DFT results

Co4CdInGe4 (C2/m) by HISS (remark: doubtful: the cell and its end members may not have kept one structure) → alloy formation enthalpy from the P-3m1 parent compounds Co2CdGe2 and Co2InGe2 2.353 meV/atom